First-principles data

Q: What does r²SCAN give for GdPdTl in P6̄2m?
A: The density of states at the Fermi energy including spin-orbit interaction is 0.53 per eV per atom.

Q: What does r2SCAN+rVV10 give for RbRhPuS₃ in P2₁/m?
A: The density of states at the Fermi energy including spin-orbit interaction is 0.58 per eV per atom.

Q: What does r²SCAN give for Sc₂Cu₂Sb in P4/mbm?
A: The density of states at the Fermi energy including spin-orbit interaction is 0.34 per eV per atom.

Q: What does r²SCAN give for YSc₄Ir₅ in P4/mmm?
A: The density of states at the Fermi energy including spin-orbit interaction is 0.30 per eV per atom and the cohesive energy with SOC is 6.24 eV per atom.

Q: What does r²SCAN give for Ir₂CuAl₈ in Immm?
A: The density of states at the Fermi energy including spin-orbit interaction is 0.18 per eV per atom and the cohesive energy with SOC is 4.63 eV per atom.

Task: estimate the r²SCAN result for Ca₇Pt₄Sn₁₃ in P4/m.
Answer: density of states at the Fermi energy including spin-orbit interaction 0.39 per eV per atom

Task: estimate the r²SCAN result for YbNi₄Ga in Cmmm.
Answer: density of states at the Fermi energy including spin-orbit interaction 1.33 per eV per atom

Task: estimate the r²SCAN result for Ca₂Ir₂Sb in C2/c.
Answer: density of states at the Fermi energy including spin-orbit interaction 0.45 per eV per atom

Q: What does r²SCAN give for Fe4Pd4Pt in I4/mmm?
A: The density of states at the Fermi energy including spin-orbit interaction is 0.74 per eV per atom.

Q: What does r²SCAN give for Zr2Sn in P63/mmc?
A: The density of states at the Fermi energy including spin-orbit interaction is 0.24 per eV per atom.

Task: estimate the r²SCAN result for YNi4Au in F-43m.
Answer: density of states at the Fermi energy including spin-orbit interaction 0.84 per eV per atom

Task: estimate the r²SCAN result for Li₄AmAs₂ in R3̄m.
Answer: density of states at the Fermi energy including spin-orbit interaction 0.38 per eV per atom

Q: What does r2SCAN+rVV10 give for Cs₃UNp₂S₆ in C2/m?
A: The density of states at the Fermi energy including spin-orbit interaction is 0.18 per eV per atom.

Q: What does r²SCAN give for Sr₂IrAgAl₄ in Amm2?
A: The density of states at the Fermi energy including spin-orbit interaction is 0.46 per eV per atom.

Task: estimate the r²SCAN result for MgMnAu₂ in P4/mmm.
Answer: density of states at the Fermi energy including spin-orbit interaction 0.29 per eV per atom

Task: estimate the r²SCAN result for Ni₅Pt₂Si₃ in Cmc2₁.
Answer: density of states at the Fermi energy including spin-orbit interaction 0.51 per eV per atom and cohesive energy with SOC 5.18 eV per atom

Q: What does r²SCAN give for Fe₃NiPt₂ in C2/m?
A: The density of states at the Fermi energy including spin-orbit interaction is 0.55 per eV per atom and the cohesive energy with SOC is 4.97 eV per atom.

Task: estimate the r²SCAN result for Ta₂FeRh₉ in P4/mmm.
Answer: density of states at the Fermi energy including spin-orbit interaction 0.61 per eV per atom and cohesive energy with SOC 6.04 eV per atom

Task: estimate the r²SCAN result for Y₂AuAl₂ in P4/mbm.
Answer: density of states at the Fermi energy including spin-orbit interaction 0.65 per eV per atom

Task: estimate the r²SCAN result for Zr3Co8Pt in R3m.
Answer: density of states at the Fermi energy including spin-orbit interaction 0.82 per eV per atom and cohesive energy with SOC 5.20 eV per atom

Task: estimate the r²SCAN result for Fe₂Rh₄Pt₃ in P1̄.
Answer: density of states at the Fermi energy including spin-orbit interaction 1.09 per eV per atom and cohesive energy with SOC 5.21 eV per atom

Task: estimate the r²SCAN result for Ti₂Fe₂IrPtAl₂ in P4̄m2.
Answer: density of states at the Fermi energy including spin-orbit interaction 0.24 per eV per atom and cohesive energy with SOC 5.41 eV per atom

Q: What does r²SCAN give for Hf₄SiC₂S in P6̄m2?
A: The density of states at the Fermi energy including spin-orbit interaction is 0.37 per eV per atom and the cohesive energy with SOC is 7.02 eV per atom.

Q: What does r2SCAN+rVV10 give for MnFeTe₄ in P2/m?
A: The density of states at the Fermi energy including spin-orbit interaction is 0.56 per eV per atom.

Q: What does r²SCAN give for SrLa3Au4 in P4/mmm?
A: The density of states at the Fermi energy including spin-orbit interaction is 0.76 per eV per atom.

Q: What does r²SCAN give for Ni₂RhTe₄ in P1̄?
A: The density of states at the Fermi energy including spin-orbit interaction is 0.45 per eV per atom.

Q: What does r²SCAN give for Ti6C4Bi in Cmcm?
A: The density of states at the Fermi energy including spin-orbit interaction is 0.31 per eV per atom.

Task: estimate the r²SCAN result for Sr₃MgSn₃ in C2/m.
Answer: density of states at the Fermi energy including spin-orbit interaction 0.23 per eV per atom

Task: estimate the r²SCAN result for Cu₂Au in I4/mmm.
Answer: density of states at the Fermi energy including spin-orbit interaction 0.29 per eV per atom

Task: estimate the r²SCAN result for MgPt5Al2 in I4/mmm.
Answer: density of states at the Fermi energy including spin-orbit interaction 0.29 per eV per atom and cohesive energy with SOC 5.21 eV per atom

Q: What does r2SCAN+rVV10 give for buckhornite (Pb₂BiAuTe₂S₃)?
A: The density of states at the Fermi energy including spin-orbit interaction is 0.08 per eV per atom.

Task: estimate the r²SCAN result for Sc₃PtCu₂ in P3̄m1.
Answer: density of states at the Fermi energy including spin-orbit interaction 0.61 per eV per atom and cohesive energy with SOC 4.81 eV per atom